- gaseous Ga(allyl)3, name: tris(allyl)gallium: ωB97M-V//ωB97X-D3(BJ) Ga 4p share of the extra electron's orbital in the relaxed anion 54 %, Ga 4s share of the extra electron's orbital in the relaxed anion 16 %, C 2p share of the extra electron's orbital in the relaxed anion 16 %, H 1s share of the extra electron's orbital in the relaxed anion 5 %, share of the extra electron's orbital in the relaxed anion that lies outside the free atoms' occupied shells 6 %, root-mean-square radius of the extra electron's orbital in the relaxed anion 2.2 Å
- bare β-Si3N4(0001): HSE06+D3(BJ)//r²SCAN+rVV10 (remark: the surface is metastable, as it has a lower form; a thin slab's edges, which may be those of its other face) valence band maximum relative to the vacuum level -6.75 eV, conduction band minimum relative to the vacuum level -3.02 eV